DFT results

bare Ru(0001), reaction Hf(OtBu)4 → Hf(OtBu)3* + OtBu* (Hf(OtBu)4 = tetrakis(tert-butoxo)hafnium) at a full inhibitor layer of acetic acid (bound by AcOH → C2H3O2* + ½ H2; 7.6 per nm²), 1.57 nm² cell, gas at 10 Pa
functional: transition-state theory on r2SCAN+rVV10
remark: not checked against measurements; a surface atom is drawn up, over an unknown barrier; from a constrained structure, not a true saddle; the inhibitors move aside, over an unknown barrier; with estimated vibrations
log10 A (s⁻¹), reaction from the adsorbed state, 250 °C: 11.8
log10 of the forward rate constant from the adsorbed state (s⁻¹) at 250 °C: -58.1

β-Si3N4(0001) with 6.0 OH and 6.0 NH per nm², reaction N-H* + Hf(OiPr)4 → N-Hf(OiPr)3* + iPrOH (Hf(OiPr)4 = tetraisopropoxohafnium), 1.50 nm² cell, gas at 10 Pa
functional: transition-state theory on r2SCAN+rVV10
remark: this method missed its lab check on sticking probabilities; a lower path may exist; the slab has a lower form; with estimated vibrations
log10 A (s⁻¹), reaction from the adsorbed state, 250 °C: 12.7
log10 of the forward rate constant from the adsorbed state (s⁻¹) at 250 °C: 1.5

amorphous SiO2 film surface with an areal OH density of 4.1/nm², reaction O-[C4H12NSi]* + Hf(OtBu)4 → O-Hf(OtBu)3* + [C4H12NSi]OtBu (Hf(OtBu)4 = tetrakis(tert-butoxo)hafnium) at a full inhibitor layer of bis(dimethylamino)dimethylsilane (bound by SiMe2(NMe2)2 + H* → SiC4H12N* + C2H7N; 2.1 per nm²), less one molecule per cell,, 1.45 nm² slab cell, gas phase at 10 Pa
functional: transition-state theory on r2SCAN+rVV10
remark: not checked against measurements; crowded by its periodic images; from a constrained structure, not a true saddle; one patch of a glass that a learned potential made; the reference layer relaxed to a lower form; the slab has a lower form; with estimated vibrations
log10 A (s⁻¹), reaction from the adsorbed state, 250 °C: 11.6
log10 of the forward rate constant from the adsorbed state (s⁻¹) at 250 °C: -7.0

clean (100)-oriented TiN surface, reaction [C5H4N]* + MoCl5 → Cl* + [C5H4N]MoCl4* at a full inhibitor layer of pyridine (bound by pyridine → C5H4N* + ½ H2; 4.5 per nm²), 1.78 nm² slab cell, gas phase at 10 Pa
functional: transition-state theory on r2SCAN+rVV10
remark: not checked against measurements; a structure isn't fully relaxed; each molecule is taken to wait as the bound ion; from a constrained structure, not a true saddle; its electronic state is in doubt; the adsorbed precursor is ionized, so this holds only at about one per cell; with estimated vibrations
log10 A (s⁻¹), reaction from the adsorbed state, 400 °C: 11.3
log10 of the forward rate constant from the adsorbed state (s⁻¹) at 400 °C: -16.4

amorphous HfO2 film surface with an areal OH density of 6.7/nm², reaction WF6 → WF5* + F*, 1.19 nm² slab cell, gas phase at 10 Pa
functional: transition-state theory on r2SCAN+rVV10
remark: this method missed its lab check on sticking probabilities; a higher saddle may lie on the way; includes a rearrangement of the surface; one patch of a glass that a learned potential made; other bonds change too
log10 A (s⁻¹), reaction from the adsorbed state, 250 °C: 12.6
log10 of the forward rate constant from the adsorbed state (s⁻¹) at 250 °C: 5.6

amorphous Al2O3 film surface with an areal OH density of 7.2/nm², reaction O-H* + Hf(NMe2)4 → O-Hf(NMe2)3* + HNMe2 (Hf(NMe2)4 = tetrakis(dimethylamido)hafnium) at a full inhibitor layer of butylphosphonic acid (bound by BuPO3H2 + OH* → PC4H10O3* + H2O; 5.4 per nm²), 1.11 nm² slab cell, gas phase at 10 Pa
functional: transition-state theory on r2SCAN+rVV10
remark: not checked against measurements; from a constrained structure, not a true saddle; one patch of a glass that a learned potential made; the reference layer relaxed to a lower form; the slab has a lower form; with estimated vibrations
log10 A (s⁻¹), reaction from the adsorbed state, 250 °C: 9.9
log10 of the forward rate constant from the adsorbed state (s⁻¹) at 250 °C: -125.8

clean (110) facet of W, reaction pyrrole → NC4H4* + H* (by N-H scission), 1.13 nm² slab cell, gas phase at 10 Pa
functional: transition-state theory on r2SCAN+rVV10
remark: this method missed its lab check on sticking probabilities; with estimated vibrations
log10 A (s⁻¹), reaction from the adsorbed state, 250 °C: 13.5
log10 of the forward rate constant from the adsorbed state (s⁻¹) at 250 °C: 6.0

clean (111) facet of Cu, reaction Mo(NMe2)4 → Mo(NMe2)3* + NMe2* (Mo(NMe2)4 = tetrakis(dimethylamido)molybdenum), 0.88 nm² slab cell, gas phase at 10 Pa
functional: transition-state theory on r2SCAN+rVV10
remark: this method missed its lab check on sticking probabilities; crowded by its periodic images; the saddle may be that of another motion
log10 A (s⁻¹), reaction from the adsorbed state, 250 °C: 13.8
log10 of the forward rate constant from the adsorbed state (s⁻¹) at 250 °C: 8.7

clean (110) facet of Mo, reaction Ru(tmm)(CO)3 → C7H5O3Ru* + H* (by C-H scission; Ru(tmm)(CO)3 = tricarbonyl(trimethylenemethane)ruthenium) at a full inhibitor layer of 3-hexyne (bound by hexyne → C6H9* + ½ H2; 3.3 per nm²), 1.54 nm² slab cell, gas phase at 10 Pa
functional: transition-state theory on r2SCAN+rVV10
remark: not checked against measurements; with estimated vibrations
log10 A (s⁻¹), reaction from the adsorbed state, 250 °C: 10.6
log10 of the forward rate constant from the adsorbed state (s⁻¹) at 250 °C: -8.7

Si(100)-(2×1), with one H on each dimer atom, reaction Si-H* + GeH4 → Si-GeH3* + H2, 1.18 nm² cell, gas at 10 Pa
functional: transition-state theory on r2SCAN+rVV10
remark: this method missed its lab check on sticking probabilities; a lower path may exist; with estimated vibrations
log10 A (s⁻¹), reaction from the adsorbed state, 250 °C: 12.3
log10 of the forward rate constant from the adsorbed state (s⁻¹) at 250 °C: -9.5